DFT results

compound; space group; case; theory; ¹⁷O isotropic hyperfine coupling constant [MHz]; anisotropic ¹⁷O hyperfine coupling constant b (A∥ = a + 2b) [MHz]; oxygen-17 quadrupole coupling constant (QCC) [MHz]; asymmetry parameter of the electric-field-gradient (EFG) tensor; spin-up minus spin-down electron count in the atom's Voronoi cell [electrons]; s contribution to the site's PAW-sphere spin magnetisation [electrons]
anatase titanium dioxide; No. 141; Co on the Ti site (Co_Ti), charge -2, spin 3/2, about C2 symmetry, nucleus: O with 2 Ti at 1.83 to 1.92 Å and 1 Co at 2.02 Å, 2.02 Å from the atom with the most spin, mean of 2 alike; HSE06; -14.2; -1.61; -0.94; 0.31; 0.031; 0.005